Calculated properties

Within ωB97X-D3(BJ), the gas-phase ligand exchange Co(Me-amd)2 + SiH2Cl2 → Co(Me-amd)Cl + SiH2ClN(C(CH3)(NCH3))(CH3) (Me-amd: N,N'-dimethylacetamidinate) is found to have a Co-Cl distance (new bond in the first product) of 2.15 Å, a Co-Cl Mayer bond order (new bond in the first product) of 1.01, a Hirshfeld charge on the Co in the first product of 0.39 e, a Si-N distance (new bond in the second product) of 1.79 Å, a Si-N Mayer bond order (new bond in the second product) of 1.37 and a Hirshfeld charge on the Si in the second product of 0.33 e.